Computed values

According to HSE06 on r²SCAN geometries, an O atom (bonded to 2 Ga and 1 Zn; 2.48 Å from the defect) at an O vacancy holding two H (charge 0; as two H on metals; the missing O was bonded to 3 Ga; nearest metals Ga at 1.6 Å, Ga at 2.1 Å, Ga at 2.8 Å, Ga at 2.9 Å and Zn at 3.3 Å) in amorphous InGaZnO4 quenched at 3 K/ps (remark: such values missed their lab check; a learned potential made the glass; includes a lasting rearrangement of the glass) has a quadrupole coupling C_Q of ¹⁷O of -4.54 MHz.